Simulation summary

compound, functional, remark, highest occupied level vs. bulk VBM [eV], lowest unoccupied level relative to the bulk conduction band minimum [eV]
Σ7 (321)[-111] symmetric tilt grain boundary in diamond-cubic C, r²SCAN, "from thin grains and few k-points, so it can be tenths of an eV off; the cell has a built-in field", -0.13, -0.46